{"compound": "tetragonal Zn2HgSeTe2", "space_group": "I-4m2, tetragonal", "system": "neutral missing Zn atom, 30-atom cell, from the pure elements", "method": "DFT (PBEsol)", "ΔE_f [eV]": 2.0}
{"compound": "Zr2Pd9Cu", "space_group": "P4/mmm", "system": "neutral Pd vacancy (site 4 of 4), 24-atom cell, from the pure elements", "method": "DFT (LDA)", "remark": "doubtful: it includes the strain energy of another functional's geometry", "ΔE_f [eV]": 2.3}
{"compound": "orthorhombic Mg3ZnSn2O8 (magnesium zinc tin oxide)", "space_group": "Imm2, orthorhombic", "system": "neutral missing O atom (next to 3 Mg and 1 Sn), 28-atom cell, from the pure elements", "method": "DFT (r2SCAN)", "ΔE_f [eV]": 5.1}
{"compound": "tetragonal Cs3Au2I (cesium gold iodide)", "space_group": "P4/mmm, tetragonal", "system": "neutral missing Cs atom (next to 4 Au, 6 Cs and 4 I), 24-atom cell, from the pure elements", "method": "hybrid DFT (HSE06)", "remark": "doubtful: it includes the strain energy of another functional's geometry", "ΔE_f [eV]": 2.5}